Computed values

thallium terbium tungsten oxide (TlTbW2O8) (C2/c) was studied in r2SCAN shifted to the HSE06 gap, where its n(0) equals 2.23, its optical permittivity ε_opt equals 4.97, its index of refraction at 589 nm equals 2.30, its birefringence in the long-wavelength limit equals 0.067, its Δn at 589 nm equals 0.072 and its V_d equals 24.